First-principles data

Calculations on vacancy-mediated migration of silver in Mo2N in I41/amd (occupying the Mo lattice site, associated with a missing Mo atom) with PBEsol on r2SCAN geometries (remark: not checked against measurements; the host's order may not be its lowest; the perfect host can distort, which makes this less sure; may not be converged with the cell's size) yield a solute–vacancy binding energy (positive = attractive) of 0.52 eV. Calculations on gaseous IrF2(OH) (name: difluoro(hydroxo)iridium) with B2GP-PLYP-D3(BJ)//ωB97X-D3(BJ) (remark: not checked against measurements) yield a vertical ionisation energy (VIE) of 10.44 eV, an IE_ad of 9.71 eV, a vertical electron affinity (VEA) of 2.14 eV, an adiabatic electron affinity (AEA) of 2.58 eV and a negative-ion vertical detachment energy of 3.01 eV. With RPBE//r2SCAN+rVV10, we obtain for the reaction Br* + H* → HBr(g) (recombinative desorption) at facing atoms of two dimer rows (Ge-Br and Ge-H) on otherwise H-covered Si(001)-2×1 (2.36 nm² cell) (remark: not checked against measurements; a state with two lone dangling bonds may have a lower, spin-polarized form) an overall reaction energy, products separated of 2.15 eV. Calculations on the gas-phase electron-impact dissociative ionization IrH(CO) + e⁻ → H⁺ + Ir(CO) + 2e⁻ with r2SCAN-D4//ωB97X-D3(BJ) (remark: not checked against measurements; includes a large, rough spin-orbit shift) yield a thermodynamic threshold (T = 0 K) of 16.41 eV. Calculations on an In atom (bonded to 5 O at 2.02 to 2.44 Å) in non-crystalline In–Ga–Zn oxide with [In]:[Ga]:[Zn] = 2:2:1 (undefected host, quenched structure no. 8) with HSE06 on r2SCAN geometries (remark: such values missed their lab check, which had only other elements; a learned potential made the glass) yield a ¹¹⁵In quadrupole coupling C_Q (eQV_zz/h) of -360 MHz. Calculations on the gas-phase reaction Pb(OEt)2 → PbH(OEt) + MeCHO with CCSD(T)//PBE0-D3(BJ) (remark: not checked against measurements) yield a reaction enthalpy ΔHr at T = 298 K of 127.0 kJ mol⁻¹. With HSE06 (partly with r2SCAN force constants) + T-matrix and Boltzmann transport, we obtain for an As_i center in bixbyite In2O3 in Ia-3 (charge state +3, free-carrier scattering neglected, defect concentration 1 × 10²⁰ cm⁻³) (remark: the same calculation in r2SCAN missed its lab check on dopants that give free carriers; the defect's scattering is probably a little low; rough, as an atom is too loosely held to be harmonic) a lattice contribution to thermal conductivity at room temperature including boundary scattering with Lb = 20 nm of 2.81 W/m·K, a lattice contribution to thermal conductivity at room temperature including boundary scattering with Lb = 100 nm of 3.60 W/m·K and a lattice contribution to thermal conductivity at room temperature including boundary scattering with Lb = 1000 nm of 4.37 W/m·K. Calculations on cyclo[C(CH2CH3)CH(O)CHCHCHCH]* → cyclo[C(CH2CH2)CH(O)CHCHCHCH]* + H* on Ru(10-11) with harmonic transition-state theory on optB88-vdW//rev-vdW-DF2 (remark: the same calculation in rev-vdW-DF2 missed its lab check on barriers) yield a decadic logarithm of the forward rate coefficient in s⁻¹ at 200 °C of 6.6, a decadic logarithm of the forward rate coefficient in s⁻¹ at 300 °C of 7.6, a decadic logarithm of the forward rate coefficient in s⁻¹ at 400 °C of 8.2 and a lg(k_rev/s⁻¹) at 300 °C, site-normalised, unit coverages of 5.4. Calculations on the complex between the products Rh(CH2CHCH2)2(OOH) and CH3CHCH2 of the gas-phase Rh(CH2CHCH2)3 + H2O2 protolysis (spin singlet) with ωB97X-D3(BJ) yield a d(Rh–C) for the bond broken by the reaction of 2.44 Å, a Mayer bond order of the Rh–C bond broken in the reaction of 0.64, a d(H–O) for the bond broken by the reaction of 2.25 Å, a Mayer bond order of the H–O bond broken in the reaction of 0.00, a Rh–O distance (bond formed in the reaction) of 2.08 Å and a MBO of the Rh–O bond that forms in the reaction of 0.59. Calculations on the gas-phase dissociation IrFCl2 → IrCl2 + F with r2SCAN-D4//ωB97X-D3(BJ) (remark: not checked against measurements) yield a BDE at 0 K of 3.46 eV. Calculations on the aqueous cleavage of the Si-O bond of SiF3-OSi(CH3)3 (a cluster model of a silylated oxide or low-k film) by water (3 further explicit waters, in pure water, associative path) with ωB97M-V/C-PCM//B3LYP-D4 (remark: this method missed its lab check) yield a ΔG of the reactant complex vs. separated reactants (25 °C) of 29.2 kJ mol⁻¹, a Gibbs energy of the first transition state relative to the separated reactants (2 Si-O bonds form, 25 °C) of 79.8 kJ/mol, a Gibbs energy change from the separated reactants to the first intermediate (adduct) at 25 °C of 40.2 kJ mol⁻¹, a Gibbs energy of the Si–O cleavage/H-transfer transition state TS2 at 25 °C relative to the reactants at infinite separation of 60.9 kJ mol⁻¹, a ΔG of the second intermediate vs. separated reactants (adduct, 25 °C) of 39.8 kJ mol⁻¹ and a G_rel of the 3rd TS (H transfer, T = 25 °C, zero at separated reactants) of 37.9 kJ mol⁻¹. Calculations on the Na–Br pair (neutral atoms, isolated) (lowest state found, E_int/Vnn, with Vnn the nuclear repulsion energy) with scalar-relativistic r2SCAN (remark: not checked against measurements) yield a V(r)/[Z₁Z₂e²/(4πε₀r)] at a separation of 0.2 Å of 0.267, a V(r)/[Z₁Z₂e²/(4πε₀r)] at a separation of 0.25 Å of 0.211, a V(r)/[Z₁Z₂e²/(4πε₀r)] at a separation of 0.3 Å of 0.166, a V(r)/[Z₁Z₂e²/(4πε₀r)] at a separation of 0.35 Å of 0.131, a V(r)/[Z₁Z₂e²/(4πε₀r)] at a separation of 0.4 Å of 0.105 and a V(r)/[Z₁Z₂e²/(4πε₀r)] at a separation of 0.45 Å of 0.0862. With DD-r2SCAN, we obtain for a H_i center in ordered Hf0.5Zr0.5O2 in Pc (N↑ − N↓ equivalent to 0 μB at q = +1 and 1 μB at q = 0) (remark: one charge is never the lowest (negative U)) a configuration coordinate displacement ΔQ for the +1/0 transition of 2.01 amu^½ Å and a ΔR_max between charge states +1 and 0 of 0.42 Å. Calculations on dissociation of adsorbed HF into F* and H* on Ir(211) at a F precoverage of 14.6 nm⁻² (in-plane cell area 1.09 nm²) with harmonic transition-state theory on optB88-vdW//rev-vdW-DF2 (remark: the same calculation in rev-vdW-DF2 missed its lab check on clean surfaces' barriers; the layer rearranges into a higher form than its reference, and a lower one may exist; the layer has a lower arrangement that the search missed; only an estimate, as no saddle converged) yield a lg(k_rev/s⁻¹) at 300 °C, site-normalised, unit coverages of 8.9. With r2SCAN, we obtain for BAs in F-43m (in tension along [100], other stresses relaxed) (remark: not checked against measurements) a nominal tensile strain at the stress maximum of 32.5 %. With RPBE on rescaled r2SCAN geometries, we obtain for F trapped at a vacancy in Pt in Fm-3m (vacancies in equilibrium, under 1 bar of F2, if no compound forms) (remark: not checked against measurements; run without spin, though r2SCAN would give the crystal moments) a log10 of the fluorine solubility (atoms per host atom) at 100 °C of -12.5, a log10 of the fluorine solubility (atoms per host atom) at 400 °C of -8.4 and a log10 of the fluorine solubility (atoms per host atom) at 800 °C of -6.4. Calculations on an O atom (bonded to 1 Ga and 3 Zn; 3.94 Å from the defect) at interstitial H (charge -1; as a hydroxyl; nearest metals Zn at 2.4 Å, Zn at 2.5 Å, Zn at 2.6 Å, Ga at 2.6 Å and Zn at 3.0 Å) in amorphous In-Ga-Zn oxide (In:Ga:Zn = 1:3:6) with HSE06 on r2SCAN geometries (remark: such values missed their lab check; a learned potential made the glass; metals trap two of the electrons, and in HSE06 such forms are almost never as stable as charge +1; includes a lasting rearrangement of the glass) yield a NQCC C_Q for ¹⁷O of 1.71 MHz. With HSE06 ΔSCF on r2SCAN geometries, we obtain for an In atom (neighbours O at 2.10, 2.19, 2.22, 2.27 and 2.28 Å; H at 1.89 Å; nearest metal In at 3.24 Å; 1.89 Å from the defect) at an O vacancy holding two H (charge 0; as two H on metals; the missing O was bonded to 2 In and 2 Zn; nearest metals In at 2.2 Å, In at 2.2 Å, Zn at 2.6 Å, Zn at 3.1 Å and In at 3.7 Å) in amorphous In-Ga-Zn oxide (In:Ga:Zn = 2:1:2) (remark: not checked against measurements; a learned potential made the glass) an In 3d BE shift vs. mean In BE of the defect-free film of -0.12 eV. With HSE06-D3(BJ), we obtain for the band of the wag of NH2 bonded to Si (mixed with the motion of the slab's own bonds; Si-N stretch of NH2 bonded to Si; 6 modes per cell) on β-Si3N4(10-10) with 4.5 NH2 and 4.5 NH per nm² (1.3 nm² cell) (remark: such values missed their lab check in r2SCAN+rVV10; less sure, as it couples to atoms that were held) an intensity-weighted average harmonic wavenumber of 713 cm⁻¹. Calculations on O vacancy near the amorphous SiO2/amorphous InGaZnO4 interface (2.2 Å into the amorphous InGaZnO4 from interface 2, total charge 0, reaction: the O vacancy + H2 → 2 H on its cations) with r2SCAN + transition-state theory with a kT/h prefactor (remark: one path at one site in one model; an end point may not be fully relaxed; not checked against measurements) yield a log10 of the ZPE-corrected forward rate constant in s⁻¹ at 125 °C of 3.4 and a log10 of the ZPE-corrected forward rate constant in s⁻¹ at 400 °C of 7.5. Calculations on W on Si's site in 3C-SiC in F-43m (charge +2, no free-carrier scattering, 1e20 defects/cm³) with r2SCAN + T-matrix and Boltzmann transport (remark: this method missed its lab check on dopants that give free carriers; the defect's scattering is probably a little low) yield a lattice thermal conductivity (LTC) at T = 200 K of 190 W/m·K, a lattice thermal conductivity (LTC) at T = 400 K of 133 W/m·K and a lattice thermal conductivity (LTC) at T = 600 K of 103 W/m·K. Calculations on LuB2C in Pbam (r2SCAN-optimized geometry with lattice parameters c < a < b) with r2SCAN + Boltzmann transport with a constant mean free path (remark: this method missed its lab check; the bands' parts of the mean Hall coefficient nearly cancel, so unequal scattering could change even its sign; so anisotropic that a polycrystal's value can lie far from the mean) yield an apparent Hall density at T = 295 K based on the magnitude of the average RH of 54.8 ×10²² cm⁻³ and a ratio of Hall mobility to mean free path (in nm) at 295 K of 0.0625 cm²/(V s). With r2SCAN, we obtain for polar orthorhombic HfO2 (space group Pca2₁) ((101)-oriented film under -3% epitaxial (biaxial) strain, coherent switching in which polar and spacer layers interchange) (remark: the same calculation in r2SCAN+rVV10 missed its lab check; real films switch at far lower fields) a homogeneous-switching coercive field from the path's steepest slope, forward of 10.9 MV/cm and a theoretical intrinsic coercivity from the steepest slope of the polarization-reversal path, backward of 10.9 MV/cm. Calculations on a C atom (bonded to 2 H, C and Ga; one of 3 alike) of intact adsorbed GaEt3 on amorphous InGaZnO4 surface at a coverage of 6.9 OH per nm² (surface coverage 0.86 nm⁻²) with r2SCAN on r2SCAN+rVV10 geometries (remark: one small patch, and a learned potential made the glass; the surface is metastable, as it has a lower form) yield a C Bader charge (ground state) of -0.34 e, a final-state Bader charge of C, including the core-hole charge of -1.15 e, a core-hole-induced increase in the adsorbate's Bader electron count (overestimates CT) of 0.08 and a max–min spread in initial-state C 1s chemical shifts among like atoms of 0.27 eV. With r2SCAN on HSE06 geometries, we obtain for a Ru_Zn center in wurtzite ZnO in P63mc (charge +1, spin 5/2, about C3v symmetry, nucleus: O with 4 Zn at 1.95 to 1.97 Å, 4.98 Å from the atom with the most spin, mean of 9 alike) a ¹⁷O quadrupolar coupling constant CQ of -0.21 MHz and a Voronoi spin population of the atom of 0.006 electrons. With optB88-vdW//rev-vdW-DF2, we obtain for CCC* → C2* + C* on Si-terminated Mo5Si3(110) (remark: not checked against measurements) a ΔrE for separately adsorbed species of 1.33 eV. Calculations on SiHI* → SiI* + H* on the Ni/Si-terminated NiSi(010) surface (lattice parameters b < a < c) with harmonic transition-state theory on r2SCAN+rVV10//rev-vdW-DF2 (remark: the same calculation in rev-vdW-DF2 missed its lab check on barriers) yield a decadic logarithm of the forward rate coefficient in s⁻¹ at 200 °C of 8.2, a decadic logarithm of the forward rate coefficient in s⁻¹ at 300 °C of 9.1, a decadic logarithm of the forward rate coefficient in s⁻¹ at 400 °C of 9.7 and a lg(k_rev/s⁻¹) at 300 °C, site-normalised, unit coverages of 6.6. With rev-vdW-DF2//r2SCAN+rVV10, we obtain for Mo(CO)6 adsorbed on a full inhibitor layer of hexafluoroacetylacetone (enol) (bound by Hhfac + OH* → C5HO2F6* + H2O; 2.7 per nm²), less one molecule per cell, on a-Al2O3 with a surface OH coverage of 7.2 per nm² (A = 1.11 nm² per cell) (remark: not checked against measurements; one patch of a glass that a learned potential made; the slab has a lower form) an energy change on adsorption of the intact molecule (negative if bound) of -0.35 eV. Calculations on HfI4 adsorbed on a full inhibitor layer of butylphosphonic acid (bound by BuPO3H2 → PC4H10O3* + ½ H2; 5.4 per nm²), less one molecule per cell, on clean (110) surface of tungsten (at a gas pressure of 10 Pa, in a 1.48 nm² simulation cell) with transition-state theory on rev-vdW-DF2//r2SCAN+rVV10 (remark: not checked against measurements; the reference layer relaxed to a lower form; with estimated vibrations) yield a log10 of the equilibrium fractional coverage by the intact molecule at 250 °C, ignoring reactions of -9.5. Calculations on the aqueous equilibrium [MoO3(OH)]⁻ + C2H4O3 ⇌ [MoO2(C2H2O3)(OH)(H2O)]⁻ (ligand, in any protonation state: glycolate) with LC-ωPBE-D3(BJ)/SMD//B3LYP-D4 with no outer waters (remark: not checked against measurements, and ωB97M-V/SMD's mean absolute error on binding constants is 8.1 log units) yield a log_10 K (25 °C) of 1.5. With CCSD(T)//ωB97X-D3(BJ), we obtain for dissociative ionization of gaseous GeH(NH2)3 to GeH(NH2)2⁺ + NH2 + 2e⁻ by electron impact (remark: not checked against measurements) a thermodynamic threshold (T = 0 K) of 10.02 eV. With r2SCAN+rVV10, we obtain for a short-circuited Ag(001)/PbTiO3(001)/Ag(001) capacitor with a tetragonal P4mm film (17 cation planes thick, ending in TiO2, fcc Ag strained to fit the film, abrupt single-domain model, planes counted from the interface that the polarization points away from) (remark: not checked against measurements; the electrode is strained by up to 5.0%) an average cation Bader charge in cation layer 13 of 2.30 e, an average cation Bader charge in cation layer 14 of 1.42 e, an average cation Bader charge in cation layer 15 of 2.27 e, an average cation Bader charge in cation layer 16 of 1.42 e and an average cation Bader charge in cation layer 17 of 2.16 e.